Computed values

Compound & Case & Method & Remark & Interatomic distance across the newly formed C–O bond in the relaxed product [Å] \\
\hline
amorphous InGaZnO4 with 6.9 OH per 100 Å² of surface & reaction Ru(dmbd)(CO)3 → RuC9H10O3* (in which its C bonds to the surface's O; Ru(dmbd)(CO)3 = tricarbonyl(2,3-dimethylbutadiene)ruthenium), slab cell with a surface area of 1.16 nm² & r²SCAN+rVV10 & one patch of a glass that a learned potential made; the slab has a lower form & 1.35 \\
hydroxylated m-ZrO2(-111), bridging OH coverage 4.5 nm⁻² & reaction Ru(acac)3 → RuC15H21O6* (in which its C bonds to the surface's O; Ru(acac)3 = tris(acetylacetonato)ruthenium), slab cell with a surface area of 1.33 nm² & r²SCAN+rVV10 & - & 1.44 \\
bare amorphous HfO2 substrate & reaction Ru(tmm)(CO)3 → RuC7H6O3* (in which its C bonds to the surface's O; Ru(tmm)(CO)3 = tricarbonyl(trimethylenemethane)ruthenium), slab cell with a surface area of 1.19 nm² & r²SCAN+rVV10 & one patch of a glass that a learned potential made & 1.37 \\
amorphous TiO2 with 4.1 OH per nm² & reaction Ru(acac)2(CO)2 → RuC12H14O6* (in which its C bonds to the surface's O; Ru(acac)2(CO)2 = bis(acetylacetonato)dicarbonylruthenium), 1.46 nm² cell & r²SCAN+rVV10 & one patch of a glass that a learned potential made & 1.36 \\